Computed values

Calculations on O vacancy in a-InGaZnO4 (quench rate 270 K/ps) (168-atom supercell, sample 8) with HSE06 (relaxed in HSE06) + transition-state theory with r2SCAN prefactors (remark: a learned potential made the glass; not checked against measurements; corrected for the glass's own relaxation) yield a log10 D (cm²/s) at 100 °C, q = +2 of -19.3, a log10 D (cm²/s) at 200 °C, q = +2 of -15.6, a log10 D (cm²/s) at 300 °C, q = +2 of -13.2 and a log10 D (cm²/s) at 400 °C, q = +2 of -11.5.

With transition-state theory on r2SCAN+rVV10, we obtain for tetrakis(dimethylamido)hafnium adsorbed on a full inhibitor layer of butyl(dimethylamino)dimethylsilane (bound by SiMe2(nBu)(NMe2) → SiC8H20N* + ½ H2; 1.3 per nm²) on bare Cu(111) surface (A = 1.48 nm², P = 10 Pa) (remark: not checked against measurements; with estimated vibrations) a log10 of the equilibrium fractional coverage of the molecular (non-dissociated) precursor state at 250 °C, ignoring its reactions of -7.6.

With ωB97X-D3(BJ), we obtain for gaseous TaO(OMe)2⁺ (singlet, cation of: dimethoxooxotantalum) a q_Hirshfeld(Ta) of 1.26 e, a Hirshfeld (stockholder) charge of the terminal O directly attached to the central Ta of -0.32 e and a net charge of each methoxo ligand from Hirshfeld analysis of 0.03 e.

With r2SCAN + Landauer transport, we obtain for Cu on the Al site at the Σ5 (310)[001] symmetric tilt grain boundary of L1_2 Al3Sc (boundary loaded with 1.89 solute atoms per nm²) (remark: this method missed its lab check on pure metals' clean boundaries; may not be converged) an increase in resistance-area product over the clean boundary of 0.13 fΩ m², a resistance–area product (RA) of 1.92 fΩ m², a mean electron reflection probability of 52.6 % and a Landauer conductance per unit area of 0.2741 ×10¹⁵ S/m².

Calculations on AlCl3 adsorbed on 4H-SiC(0001), with one OH on each top Si atom (coverage 1.02 per nm², intact) with rev-vdW-DF2//r2SCAN+rVV10 (remark: not checked against measurements; an idealized termination) yield an adsorption energy E_ads, with ½ E(Al2Cl6) as the adsorbate reference of -0.88 eV.

With r2SCAN + spin-orbit coupling + Boltzmann transport with a constant mean free path, we obtain for Li2Rh3B2 (space group Pbam) (r2SCAN structure, axes c < a < b) (remark: the same calculation in r2SCAN missed its lab check; the mean Hall coefficient's sign depends on the scattering that is assumed) an initial slope dρ_H/dB of the ordinary Hall resistivity for B ∥ a at 295 K (negative if electron-like) of 5.80 ×10⁻¹⁰ m³/C, an ordinary low-field Hall coefficient R_H for B ∥ b at 295 K (negative for electrons) of 4.71 ×10⁻¹⁰ m³/C, an initial slope dρ_H/dB of the ordinary Hall resistivity at 295 K for B ∥ c (negative if electron-like) of -9.30 ×10⁻¹⁰ m³/C and a directionally averaged low-field Hall coefficient R_0 at T = 295 K of 0.402 ×10⁻¹⁰ m³/C.

With transition-state theory on ωB97M-V//r2SCAN+rVV10, we obtain for the reaction nPrCOOH → C4H7O2* + H* (by O-H scission; nPrCOOH = butanoic acid) on amorphous Al2O3 with 7.2 OH per 100 Å² of surface (A = 1.11 nm², P = 10 Pa) (remark: r2SCAN+rVV10 missed its lab check on sticking probabilities; one patch of a glass that a learned potential made; the slab has a lower form; with estimated vibrations) a log10 of the surface reaction rate constant relative to the adsorbed state, k in s⁻¹, T = 250 °C of 10.2.

With RPBE//rev-vdW-DF2, we obtain for hydrogen transfer to the surface (Si3H8* → SiH3SiH2SiH2* + H*) on tetragonal MoSi2(112) with Si termination and an initial Si adatom density of 16.9 nm⁻² (1.24 nm² surface supercell) (remark: the surface itself rearranges; the layer rearranges into a lower form than its reference; the layer has a lower arrangement that the search missed; counts from the reactant's rearranged layer) an E_a,rev (from separately adsorbed products) of 1.91 eV.

With rev-vdW-DF2, we obtain for the band of the antisymmetric Zn-O stretch of O bonded to four Zn (mixed with the skeletal bend at Zn bonded to two F and two O; skeletal bend at Zn bonded to F and three O; 8 modes per cell) on fluorinated wurtzite ZnO(10-10), with 11.9 F per nm² (1.3 nm² supercell) (remark: not checked against measurements) an IR band intensity per simulation cell (electric field along the surface normal) of 81 km/mol.

With r2SCAN+rVV10, we obtain for initially bare Ge(100), with buckled dimers (p(2×2)), after adsorbing 1.6 HBr per nm² (1.28 nm² cell) a ⟨q_Bader⟩ before modification, surface Ge sites taking up 1 added Br of 0.07 e, a mean net atomic charge (Bader) after modification, surface Ge with 1 added Br neighbours of 0.38 e, an initial mean bond distance to back-bonded Ge neighbours, intact bonds, for surface Ge that takes up 1 added Br of 2.500 Å and a final mean length of surviving Ge–Ge back bonds at surface Ge coordinated by 1 added Br of 2.479 Å.

With r2SCAN + T-matrix and Boltzmann transport, we obtain for Sb on Si's site in diamond cubic Si (space group Fd-3m) (charge +1, no free-carrier scattering, 1e20 defects/cm³) (remark: this method missed its lab check on dopants that give free carriers) a drop in κ_lat at T = 300 K of 55 % and an increase in thermal resistivity at 300 K of 7.3 m K/kW.

With r2SCAN on r2SCAN+rVV10 geometries, we obtain for a Ta atom (bonded to 5 N, and to O of the surface) of intact adsorbed Ta(NMe2)5 on OH-terminated m-HfO2(-111) (terminal OH: 2.3 nm⁻², bridging OH: 2.3 nm⁻²) (surface concentration Γ = 0.76 nm⁻²) (remark: at best metastable, as a reacted form is lower) a ground-state Bader charge of Ta of 2.66 e, a final-state partial charge on Ta from Bader analysis, including the charge of the core hole of 2.36 e and an extra electrons in the adsorbate's Bader volumes with the core hole relative to the ground state (overestimate of charge transfer) of 0.15.

Calculations on Nb_Si in ZrSiO4 (space group I4_1/amd) (chemical potentials referenced to the elemental phases) with hybrid DFT (HSE06) (remark: a hybrid suits this metal reservoir poorly; not checked against measurements) yield a formation energy with the Fermi level at midgap of 1.89 eV, a defect charge state q (E_F at midgap) of 1 e, a defect formation energy at the valence band maximum (q = +1) of -1.33 eV, a defect formation energy at the valence band maximum (q = 0) of 3.42 eV and a defect formation energy at the valence band maximum (q = -1) of 9.01 eV.

Calculations on thermal ALD of Mo on Mo(110) from Mo(acac)3, then CH3OH (doses: 10 Pa for 2 s then 100 Pa for 10 s, with 5 s purges, acac: acetylacetonate) with a mean-field microkinetic model on r2SCAN+rVV10//rev-vdW-DF2 (worse than guessing on published processes) (remark: this model missed its lab check; the precursor already loosens a ligand as it lands; the model has no sink for the precursor's carbon, so any that stays limits growth; no growth of Mo, with solid C favoured; that may be false, as this functional puts deposition too far uphill) yield a net per-cycle Mo growth at 100 °C of 0.00 atoms/nm², a net per-cycle Mo growth at 200 °C of 0.00 atoms/nm², a net per-cycle Mo growth at 300 °C of 0.00 atoms/nm² and a net per-cycle Mo growth at 400 °C of 0.00 atoms/nm².

With r2SCAN+rVV10, we obtain for initially bare ZrO2(-111) (monoclinic phase) + 5.3 HBr/nm² adsorbed (surface unit cell of 1.33 nm²) (remark: a rebuilt layer, which a real surface needn't reach; from a provisional projection) an initial-state average ICOHP of the back bonds to Zr left unbroken, for surface O that gains 1 added H neighbours of -4.70 eV and a mean ICOHP of remaining oxygen–zirconium back bonds after the modification at surface O attached to 1 added H of -3.29 eV.

Calculations on the reaction Ru(dmbd)(CO)3* → Ru(dmbd)(CO)2* + CO* on Ru(0001) precovered with 1.3 dmbd per nm² (1.59 nm² cell, dmbd: 2,3-dimethylbutadiene) with harmonic transition-state theory on rev-vdW-DF2 (remark: this method missed its lab check on clean surfaces' barriers; may be too fast, as any rise to the separated fragments isn't counted) yield a log10 of the reactive uptake coefficient at 300 °C, excluding site blocking by the layer of 0.0.